Calculated properties

Calculations on an ordered monolayer of the silanetriol C8H20O3Si (O-H* + R-Si(OH)3 → O-Si(OH)2R* + H2O, R = octyl) on hydroxylated α-Al2O3(0001), with 15.3 bridging OH per nm² (3.41 molecules per nm², 2 per cell) with BEEF-vdW on rev-vdW-DF2 geometries (remark: this kind of calculation missed its lab check; such changes were mostly too negative; the silanes aren't cross-linked) yield a change in work function on coating (the step in the vacuum level, with no band bending) of 1.56 eV.